[MACE-MPA-0 (machine-learned potential)] SnAgRhZr (F-43m, #216): c11 = 131.0 GPa, c12 = 137.7 GPa, c44 = 62.50 GPa
[MACE-MPA-0 (machine-learned potential)] Pt2Cu3Al5 (P4/mmm): c11 = 121.2 GPa, c12 = 146.5 GPa, c13 = 127.5 GPa, c33 = 223.7 GPa, c44 = 77.60 GPa
[PET-OMat-S (machine-learned potential)] GaNiCoTa (F-43m, #216): c11 = 199.7 GPa, c12 = 200.8 GPa, c44 = 71.47 GPa
[PBEsol] AuK3S2 (R32, #155) (remark: doubtful: the cell is unstable against strain in DFT): c11 = 20.03 GPa, c12 = 17.03 GPa, c13 = 12.74 GPa, c33 = 26.03 GPa, c44 = -4.58 GPa